When Ba-substituted polar orthorhombic Hf0.5Zr0.5O2 with Ba on 3.12% of cation sites and 1.56% of the O sites vacant to compensate it ((001) film, εxx = εyy = +1%, single SQS cell (Zr16Hf15BaO63)) is calculated with PBEsol (remark: not checked against measurements), the lattice constant a is 5.315 Å, the lattice constant b is 5.088 Å and the lattice constant c is 5.052 Å.

When 1T-PtS2 (monolayer, free-standing), defect: Ni adatom is calculated with rev-vdW-DF2, the most stable charge with Fermi level in mid gap is 0.00 e.

We ran optB88-vdW//rev-vdW-DF2 on the AlH(N(CH3)3) adsorbate on Co(0001) (remark: the same calculation in rev-vdW-DF2 missed its lab check) and found that its formation energy (against Al(s), CH4(g), NH3(g) and H2(g)) is 0.44 eV.

When a lone Ir adatom on Ir(111) capped with one pseudomorphic Rh monolayer is calculated with transition-state theory on PBEsol with r²SCAN+rVV10's prefactor (remark: not checked against measurements; the added element's arrangement is assumed), the rate per path of hopping in the easiest direction (25 °C) is 1e+08 s⁻¹, the rate per path of hopping in the easiest direction (100 °C) is 7.3e+08 s⁻¹, the rate per path of hopping in the easiest direction (250 °C) is 6.9e+09 s⁻¹ and the rate per path of hopping in the easiest direction (400 °C) is 2.4e+10 s⁻¹.

We ran HSE06 ΔSCF on r²SCAN geometries on an In atom (neighbours O at 2.03, 2.10, 2.14, 2.19 and 2.24 Å; nearest metal Zn at 2.90 Å) in indium zinc oxide (amorphous, 1 In per 3 Zn) (non-defective cell, melt-quench realization 3) (remark: not checked against measurements; a learned potential made the glass) and found that its core-level In 3d binding-energy shift (relative to its element's mean in the defect-free film) is 0.02 eV.

We ran a collision-limit estimate on PBE0-D3(BJ) on the gas-phase reaction AlH2(NEtMe) → AlH(NEtMe) + H (remark: not checked against measurements) and found that its log10 of an upper bound on the high-pressure rate constant in s⁻¹ (200 °C) is -20.8, its log10 of an upper bound on the high-pressure rate constant in s⁻¹ (300 °C) is -14.3 and its log10 of an upper bound on the high-pressure rate constant in s⁻¹ (400 °C) is -9.8.

We ran PBEsol ΔSCF on r²SCAN+rVV10 geometries on a C atom (in C10H31N5Ta; bonded to 3 H and N; one of 10 alike) of reacted Ta(NMe2)5 (turned into C10H31N5Ta (with H from the slab, on Ga and O)) on amorphous InGaZnO4 with a surface OH density of 6.9 nm⁻² (coverage 0.86 × 10¹⁴ cm⁻²) (remark: not checked against measurements; one small patch, and a learned potential made the glass; the surface is metastable, as it has a lower form; other products may be lower) and found that its core-level C 1s binding-energy shift (relative to C bonded to 3 H and N in gaseous Ta(NMe2)5) is -0.04 eV.

When the reaction (Cp)* → cyclo[CCHCHCHCH]* + H* on Si-terminated C54-TiSi2(111) is calculated with rev-vdW-DF2 (remark: this method missed its lab check; the surface itself rearranges), the activation barrier from the adsorbed reactant is 1.07 eV.

We ran r²SCAN-D4//ωB97X-D3(BJ) on the gas-phase dissociation GaMe2(GeH3) → GaMe2 + GeH3 (remark: not checked against measurements) and found that its bond dissociation energy at 0 K is 2.77 eV.

When the Al(N(CH3)2)2F surface species on the (Al,Co)-terminated CoAl(110) facet is calculated with optB88-vdW//rev-vdW-DF2 (remark: the same calculation in rev-vdW-DF2 missed its lab check on binding energies), the harmonic free energy of adsorption at 10 Pa (200 °C) is -1.16 eV, the harmonic free energy of adsorption at 10 Pa (300 °C) is -0.84 eV and the harmonic free energy of adsorption at 10 Pa (400 °C) is -0.53 eV.

We ran r2SCAN on titanium at the asymmetric Σ9 (111)/(-1-15)[1-10] tilt boundary in face-centered cubic copper (X_Cu substitutional at the GB, distance to GB plane 1.2 Å, one X atom per 1.00 nm²) (remark: this method missed its lab check) and found that its segregation energy from a substitutional site in bulk Cu (negative if bound) is -0.24 eV.

When gaseous Zr(C6H8B)(C7H7) (C6H8B has SMILES CB1C=C[CH-]C=C1, C7H7 has SMILES C1=CC=C[CH-]C=C1) (from the crystal with space group Pbca, 8 formula units per primitive cell) is calculated with r²SCAN on an unrelaxed geometry taken from a crystal, the energy of the S = 1 state relative to the S = 0 state is 188 kJ/mol.

When one Na atom on a free-standing 1H-MoSe2 monolayer with an Se tetravacancy, two adjacent sites vacant in both the top and bottom faces (relaxed adsorption geometry) is calculated with r²SCAN+rVV10 (remark: this method missed its lab check), the distance from the sheet's mid-plane is 3.03 Å.

When germanium-site zinc in rutile GeO2 (charge-state-specific ground-state geometry) is calculated with HSEsol (remark: the supercell may bias an open shell's anisotropy; not checked against measurements), the lowest principal value of the elastic dipole (positive if it expands the crystal) (charge 0) is 8.7 eV, the middle principal value of the elastic dipole (positive if it expands the crystal) (charge 0) is 14.1 eV and the highest principal value of the elastic dipole (positive if it expands the crystal) (charge 0) is 16.0 eV.

When a pair made of oxygen-site carbon and the hydrogen interstitial in bixbyite In2O3 (charge -1, C1 symmetry, atom: the defect's H, with 1 C as neighbours) is calculated with r2SCAN, the on-site force constant (stiffest axis, with all other atoms held) is 31.9 eV/Å², the on-site force constant (middle axis, with all other atoms held) is 3.08 eV/Å², the on-site force constant (softest axis, with all other atoms held) is 1.49 eV/Å² and the harmonic zero-point energy with H less that with D is 79 meV.

We ran r²SCAN+rVV10 on wurtzite AlN with Gd on 8.33% of the cation sites ((0001) film at -1% biaxial strain, one quasi-random Al44Gd4N48 cell, uniform polarization reversal through the layered hexagonal structure) and found that its spontaneous polarization (half the charge switched along c) is 132.3 μC/cm², its mean travel of the anions relative to the cations is 1.209 Å and its effective charge of an anion over its travel is -2.95 e.

We ran ωB97M-V//r²SCAN+rVV10 on pyridine adsorbed on AlN(0001), with NH2 on three in four of the top Al atoms and NH3 on the rest (molecular adsorption, coverage 1.00 nm⁻²) (remark: not checked against measurements; the slab has an unscreened polarization field) and found that its adsorption energy (negative if bound) is -0.60 eV.

When the reaction [C2H3O2]* + Ru(C6H6)(chd) → [C2H3O2]Ru(C6H6)* + chd (Ru(C6H6)(chd) = (benzene)(1,3-cyclohexadiene)ruthenium) at a full inhibitor layer of acetic acid (bound by AcOH + NH2* → C2H3O2* + NH3; 4.3 per nm²), less one molecule per cell, on amorphous Si3N4 film surface with NH2 and NH site densities of 4.3 and 4.3 nm⁻², respectively (lateral cell area: 1.16 nm²) is calculated with rev-vdW-DF2//r²SCAN+rVV10 (remark: not checked against measurements; from a constrained structure, not a true saddle; its edge-sharing tetrahedra may be unusually reactive; one patch of a glass that a learned potential made; the slab has a lower form; the true top may be higher), the transition-state energy (relative to the separated reactants) is 2.16 eV and the activation barrier (from the adsorbed state) is 2.88 eV.

We ran HSE06 on r²SCAN geometries on an O atom (bonded to 3 Ga; 3.32 Å from the defect) at interstitial H (charge +1; as a hydroxyl; nearest metals Ga at 2.4 Å, Ga at 2.5 Å, In at 2.5 Å, Ga at 2.8 Å and Ga at 2.9 Å) in amorphous In-Ga oxide (In:Ga = 1:5) (remark: such values missed their lab check; a learned potential made the glass) and found that its quadrupole coupling C_Q of ¹⁷O is 4.12 MHz.

We ran r²SCAN on r²SCAN+rVV10 geometries on an isolated slab with 5 metal-atom layers built from bulk P21/c Hf0.5Zr0.5O2 in the (111) orientation (interleaved Hf and Zr planes, each face modified by 4 replacement(s) of one O with 2 F per 49 Å² cell) (remark: not checked against measurements) and found that its surface energy (mean of both faces, relative to the crystal and free HF and H2O at 0 K) is -0.90 J/m2, its energy relative to the bulk monoclinic (P21/c) phase and free HF and H2O at 0 K is -276.0 meV per cation, its energy change from the bare film (per O replaced by 2 F, taking up HF and giving off H2O, negative if favorable) is -1.768 eV and its magnitude of the difference between its faces' vacuum levels is 0.20 eV.

We ran PBEsol on S substituting for Ni at the Σ5 (210)[001] symmetric tilt grain boundary in NiAl with the CsCl structure (area per solute atom of 0.73 nm²) (remark: not checked against measurements) and found that its segregation energy from a substitutional site in bulk NiAl (negative if bound) (most stable site) is -1.33 eV.

We ran PBEsol on the band of the Si-H stretch of SiH bonded to three Si (2 modes per cell) at the reacting site before the step Si-H* + HfCp(NMe2)3 → Si-Hf(C5H5)(NMe2)2* + HNMe2 on Si(100)-(2×1), with one H on each dimer atom (1.2 nm² cell) and found that its mean length of the stretching bonds is 1.506 Å.

We ran TASK on r²SCAN geometries on 3C-SiC (F-43m) containing 1.5×10²¹ cm⁻³ of substitutional B_Si (3.12% of the Si sublattice) (neutral dopants on a regular lattice, r2SCAN cell of the dopant-free crystal, SOC off) (remark: not checked against measurements) and found that its Fermi level below the valence band edge (undoped host with as many holes in rigid bands) is 0.166 eV and its density of states at the Fermi level (undoped host with as many holes in rigid bands) is 1.3e+22 per eV per cm³.

When a Ga atom (bonded to 4 O; 3.22 Å from the defect) at interstitial H (charge -1; as H on metal; nearest metals Ga at 1.5 Å, Ga at 3.0 Å, Ga at 3.1 Å, Ga at 3.1 Å and Ga at 3.2 Å) in amorphous Ga2O3 is calculated with r2SCAN (remark: such values missed their lab check; a learned potential made the glass; usually not the lowest form at this charge), the quadrupole coupling C_Q of ⁷¹Ga is 29.0 MHz and the field-gradient asymmetry η is 0.31.

We ran transition-state theory on HSE06-D3(BJ)//r²SCAN+rVV10 on the etch step CF4(g) → CF3 (on 1 O and 1 Ti) + F (on 1 Ti) (CF4 breaking its C-F bond) on TiO2 (rutile, P4₂/mnm, clean (110) surface) (lateral cell area of 1.15 nm²) (remark: not checked against measurements; sensitive to the slab's thickness) and found that its log10 of the rate of crossing the barrier in s⁻¹ (from the gas at 1 Torr, per free site, 25 °C) is -37.9, its log10 of the rate of crossing the barrier in s⁻¹ (from the gas at 1 Torr, per free site, 250 °C) is -20.6, its log10 of the rate of crossing the barrier in s⁻¹ (from the gas at 1 Torr, per free site, 600 °C) is -11.1, its log10 of the rate constant of crossing the barrier in s⁻¹ (from the adsorbed state, 25 °C) is -31.8, its log10 of the rate constant of crossing the barrier in s⁻¹ (from the adsorbed state, 250 °C) is -12.8 and its log10 of the rate constant of crossing the barrier in s⁻¹ (from the adsorbed state, 600 °C) is -2.7.

When SiMe3(OMe) adsorbed on hydroxylated monoclinic HfO2(-111), with 2.3 terminal OH and 2.3 bridging OH per nm² (coverage 0.76 per nm², intact) is calculated with r²SCAN+rVV10 (remark: at best metastable, as a reacted form is lower in r2SCAN+rVV10), the net Bader charge on the adsorbate is 0.04 e and the vacuum level shift on adsorption is -0.75 eV.

When a free-standing 0.32 nm thick (11-20) film of Pd2Si in P-62m (5 atomic layers, unlike faces with the top one Pd-terminated and cut 0.44 Å above the next Pd layer) is calculated with RPBE on rescaled r²SCAN geometries, the density of states at the Fermi level is 0.506 states/(eV atom).

When Pd on Si's site in 4H-SiC in P63mc (on the hexagonal site of Si, net spin 2 μB at charge 0 and 3 μB at charge -1) is calculated with r2SCAN (remark: such values missed their lab check), the relaxation energy (charge 0, from the geometry of charge -1) is 0.24 eV, the Huang Rhys factor (charge 0, from the geometry of charge -1) is 3.4, the effective phonon energy (charge 0, along the 0/-1 configuration coordinate) is 59 meV, the relaxation energy (charge -1, from the geometry of charge 0) is 0.26 eV, the Huang Rhys factor (charge -1, from the geometry of charge 0) is 3.5 and the effective phonon energy (charge -1, along the 0/-1 configuration coordinate) is 63 meV.

When the reaction Hf(NMe2)4 → Hf(NMe2)3* + NMe2* (Hf(NMe2)4 = tetrakis(dimethylamido)hafnium) at a full inhibitor layer of iodoethane (bound by EtI → C2H4* + I* + ½ H2; 2.7 per nm²) on bare W(110) (1.48 nm² cell, gas at 10 Pa) is calculated with transition-state theory on r²SCAN+rVV10 (remark: not checked against measurements; from a constrained structure, not a true saddle; the inhibitors move aside, over an unknown barrier; the top may be a constrained point on the way into the layer; with estimated vibrations), the log10 of the prefactor of the reaction from the adsorbed state in s⁻¹ (250 °C) is 8.2 and the log10 of the rate constant of the reaction from the adsorbed state in s⁻¹ (250 °C) is 1.0.

We ran ωB97M-V//ωB97X-D3(BJ) on the gas-phase dissociation Al(NEtMe2)⁺ → Al + NEtMe2⁺ (remark: not checked against measurements) and found that its dissociation energy at 0 K is 3.84 eV.

We ran RPBE//rev-vdW-DF2 on MoOI* → MoI* + O* on the Si-terminated (10-11) surface of hexagonal MoSi2 and found that its activation barrier from the adsorbed reactant is 0.22 eV.

We ran r²SCAN+rVV10//rev-vdW-DF2 on SiH3F(a) → SiH2F(a) + H(a) on the Si-terminated (111) face of CoSi2 (remark: the same calculation in rev-vdW-DF2 missed its lab check) and found that its activation barrier from the adsorbed reactant is 0.29 eV and its energy of the transition state relative to the gas-phase reactant is 0.03 eV.